With r2SCAN, we obtain for an O atom (bonded to 2 In and 2 Zn; 2.58 Å from the defect) at an O vacancy holding two H (charge 0; as two H on metals; the missing O was bonded to 2 In and 2 Zn; nearest metals In at 2.0 Å, Zn at 2.2 Å, In at 2.3 Å, Zn at 2.5 Å and Zn at 3.5 Å) in amorphous InGaZnO4 with a low mass density of 5.53 g cm⁻³ (remark: such values missed their lab check; a learned potential made the glass) a ¹⁷O QCC (C_Q) of 1.90 MHz and a quadrupolar asymmetry of 0.27.